Calculations on nickel incorporated on the titanium sublattice in rutile (titanium(IV) oxide) (charge +1, spin 1/2, about C1 symmetry, nucleus: O with 1 Ni at 1.85 Å and 2 Ti at 1.93 to 2.00 Å, 3.71 Å from the atom with the most spin) with r²SCAN on HSE06 geometries (remark: this charge is never the stable one; the ground state is unsure; in a test radical the isotropic part was over 25% off the all-electron value) yield an isotropic ¹⁷O hyperfine constant A<sub>iso</sub> of 2.69 MHz and an anisotropic ¹⁷O hyperfine coupling constant b (A∥ = a + 2b) of 4.27 MHz.
With DD-PBE0 on HSE06 geometries, we obtain for nickel incorporated on the magnesium sublattice in magnesium monoxide (charge +1, spin 1/2, about D4h symmetry, nucleus: O with 5 Mg at 2.09 to 2.11 Å and 1 Ni at 2.13 Å, 2.13 Å from the atom with the most spin, mean of 2 alike) an isotropic ¹⁷O hyperfine constant A<sub>iso</sub> of -47.7 MHz, an anisotropic ¹⁷O hyperfine coupling constant b (A∥ = a + 2b) of -14.4 MHz, a ¹⁷O quadrupolar coupling constant C<sub>Q</sub> of -1.93 MHz and a Voronoi spin population of the atom of 0.077 electrons.
With r²SCAN on HSE06 geometries, we obtain for the complex formed by calcium incorporated on the aluminum sublattice and a vacant aluminum site in α-aluminum(III) oxide in R-3c, no. 167 (charge -3, spin 1/2, about C1 symmetry, nucleus: O with 2 Al at 1.79 to 1.83 Å and 1 Ca at 2.07 Å, with the most spin) (remark: in a test radical the isotropic part was over 25% off the all-electron value) an isotropic ¹⁷O hyperfine constant A<sub>iso</sub> of -109 MHz and an anisotropic ¹⁷O hyperfine coupling constant b (A∥ = a + 2b) of -98.5 MHz.
With HSE, we obtain for Ca on Y's site in cubic Y2O3 in Ia-3 (charge 0, spin 1/2, on the Y site with 6 O at a mean 2.28 Å, about C1 symmetry, nucleus: O with 4 Y at 2.25 to 2.33 Å, 2.84 Å from the atom with the most spin) (remark: a lower, rearranged state exists) an isotropic ¹⁷O hyperfine constant A<sub>iso</sub> of -7.01 MHz, an anisotropic ¹⁷O hyperfine coupling constant b (A∥ = a + 2b) of -10.0 MHz, a Voronoi spin population of the atom of 0.057 electrons, a PAW-sphere s spin population of the atom of 0.001 electrons and a p-orbital spin population in the atom's PAW sphere of 0.053 electrons.
Calculations on the complex formed by tungsten incorporated on the hafnium sublattice and a vacant zirconium site in ordered Hf<sub>0.5</sub>Zr<sub>0.5</sub>O<sub>2</sub> in Pc, no. 7 (polar orthorhombic phase, Hf and Zr in alternate (001) planes, charge -3, spin 1/2, about C1 symmetry, nucleus: O with 1 W at 1.94 Å, 1 Zr at 2.21 Å and 1 Hf at 2.24 Å, 1.94 Å from the atom with the most spin) with r²SCAN on HSE06 geometries (remark: in a test radical the isotropic part was over 25% off the all-electron value) yield an isotropic ¹⁷O hyperfine constant A<sub>iso</sub> of -5.65 MHz and an anisotropic ¹⁷O hyperfine coupling constant b (A∥ = a + 2b) of -8.66 MHz.
Calculations on Li on Zn's site next to Mg on Zn's site in InGaZnO4 in P2/m (Ga and Zn ordered in rows, charge +1, spin 1, about Cs symmetry, nucleus: O with 1 Ga at 1.92 Å, 1 Li at 1.99 Å and 1 Zn at 2.04 Å, with the most spin, mean of 2 alike) with PBEsol on HSE06 geometries yield an isotropic ¹⁷O hyperfine constant A<sub>iso</sub> of -11.2 MHz, an anisotropic ¹⁷O hyperfine coupling constant b (A∥ = a + 2b) of -39.8 MHz, a ¹⁷O quadrupolar coupling constant C<sub>Q</sub> of -7.01 MHz and a Voronoi spin population of the atom of 0.540 electrons.
With DD-PBE0 on HSE06 geometries, we obtain for osmium incorporated on the titanium sublattice in tetragonal strontium titanium trioxide (charge +3, spin 1/2, about C1 symmetry, nucleus: O with 1 Os at 1.87 Å, 1 Ti at 2.16 Å and 2 Sr at 2.81 to 2.82 Å, 1.87 Å from the atom with the most spin, mean of 2 alike) (remark: some of the distortion may be the host's own) an isotropic ¹⁷O hyperfine constant A<sub>iso</sub> of -5.21 MHz, an anisotropic ¹⁷O hyperfine coupling constant b (A∥ = a + 2b) of -17.0 MHz and a Voronoi spin population of the atom of 0.107 electrons.
With PBEsol on HSE06 geometries, we obtain for the complex formed by calcium incorporated on the hafnium sublattice and tantalum incorporated on the hafnium sublattice in monoclinic hafnium(IV) oxide in P2<sub>1</sub>/c, no. 14 (charge -2, spin 1/2, about C1 symmetry, nucleus: O with 3 Hf at 2.09 to 2.29 Å and 1 Ta at 2.26 Å, 2.26 Å from the atom with the most spin) an isotropic ¹⁷O hyperfine constant A<sub>iso</sub> of 0.78 MHz, an anisotropic ¹⁷O hyperfine coupling constant b (A∥ = a + 2b) of -3.74 MHz, a ¹⁷O quadrupolar coupling constant C<sub>Q</sub> of -1.17 MHz and a Voronoi spin population of the atom of 0.043 electrons.
Calculations on the complex formed by copper incorporated on the zinc sublattice and nitrogen incorporated on the oxygen sublattice in zinc monoxide (charge +3, spin 1/2, about Cs symmetry, nucleus: O with 1 Cu at 1.81 Å and 3 Zn at 1.96 to 2.02 Å, 2.84 Å from the atom with the most spin, mean of 2 alike) with HSE (remark: may be spin-contaminated) yield an isotropic ¹⁷O hyperfine constant A<sub>iso</sub> of 6.28 MHz, an anisotropic ¹⁷O hyperfine coupling constant b (A∥ = a + 2b) of 8.39 MHz, a ¹⁷O quadrupolar coupling constant C<sub>Q</sub> of -1.80 MHz, an asymmetry of the EFG tensor of 0.12, a Voronoi spin population of the atom of -0.047 electrons and a PAW-sphere s spin population of the atom of -0.001 electrons.
Calculations on Ir on Zr's site in monoclinic ZrO2 in P21/c (charge +3, spin 2, about C1 symmetry, nucleus: O with 1 Ir at 1.88 Å and 2 Zr at 2.26 to 2.48 Å, 1.88 Å from the atom with the most spin) with PBEsol on HSE06 geometries (remark: not a gapped ground state in this method) yield an isotropic ¹⁷O hyperfine constant A<sub>iso</sub> of -4.26 MHz, an anisotropic ¹⁷O hyperfine coupling constant b (A∥ = a + 2b) of 7.87 MHz, a ¹⁷O quadrupolar coupling constant C<sub>Q</sub> of -4.28 MHz and a Voronoi spin population of the atom of 0.409 electrons.
With r²SCAN on HSE06 geometries, we obtain for the complex formed by calcium incorporated on the gallium sublattice and a lithium interstitial defect in β-gallium sesquioxide (charge +1, spin 1/2, on the Ga site with 6 O at a mean 2.00 Å, about C1 symmetry, nucleus: O with 3 Ga at 1.84 to 1.97 Å, 2.78 Å from the atom with the most spin) (remark: in a test radical the isotropic part was over 25% off the all-electron value) an isotropic ¹⁷O hyperfine constant A<sub>iso</sub> of -20.2 MHz and an anisotropic ¹⁷O hyperfine coupling constant b (A∥ = a + 2b) of -17.7 MHz.
Calculations on the complex formed by aluminum incorporated on the indium sublattice and molybdenum incorporated on the indium sublattice in c-diindium trioxide (charge +1, spin 1, on the In site with 6 O at a mean 2.18 Å and the In site with 6 O at a mean 2.19 Å, about C1 symmetry, nucleus: O with 1 Mo at 2.01 Å, 1 Al at 2.15 Å and 2 In at 2.25 to 2.28 Å, 2.01 Å from the atom with the most spin) with PBEsol on HSE06 geometries (remark: not a gapped ground state in this method) yield an isotropic ¹⁷O hyperfine constant A<sub>iso</sub> of -0.76 MHz, an anisotropic ¹⁷O hyperfine coupling constant b (A∥ = a + 2b) of -3.08 MHz and a Voronoi spin population of the atom of 0.042 electrons.
With DD-PBE0 on HSE06 geometries, we obtain for N on O's site next to P on Si's site in HfSiO4 in I41/amd (charge -1, spin 1/2, about C1 symmetry, nucleus: O with 1 Si at 1.61 Å and 2 Hf at 2.18 to 2.19 Å, 2.19 Å from the atom with the most spin, the lower in isotropic coupling's size of 2 such) (remark: this charge is never the stable one) an isotropic ¹⁷O hyperfine constant A<sub>iso</sub> of 7.51 MHz, an anisotropic ¹⁷O hyperfine coupling constant b (A∥ = a + 2b) of -1.75 MHz and a Voronoi spin population of the atom of 0.047 electrons.
Calculations on Ir on Si's site in alpha-quartz SiO2 in P3221 (charge -2, spin 1/2, about C1 symmetry, nucleus: O with 1 Si at 1.58 Å and 1 Ir at 2.05 Å, part of the defect, 2.05 Å from the atom with the most spin) with DD-PBE0 on HSE06 geometries yield an isotropic ¹⁷O hyperfine constant A<sub>iso</sub> of 1.52 MHz, an anisotropic ¹⁷O hyperfine coupling constant b (A∥ = a + 2b) of 0.30 MHz and a Voronoi spin population of the atom of -0.004 electrons.
Calculations on Al on Ge's site next to Ga on Ge's site in rutile GeO2 in P42/mnm (charge -1, spin 1/2, about Cs symmetry, nucleus: O with 1 Ge at 1.95 Å, 1 Al at 1.98 Å and 1 Ga at 2.05 Å, with the most spin) with DD-PBE0 on HSE06 geometries yield an isotropic ¹⁷O hyperfine constant A<sub>iso</sub> of -53.5 MHz, an anisotropic ¹⁷O hyperfine coupling constant b (A∥ = a + 2b) of -126 MHz, a ¹⁷O quadrupolar coupling constant C<sub>Q</sub> of -12.2 MHz and a Voronoi spin population of the atom of 0.828 electrons.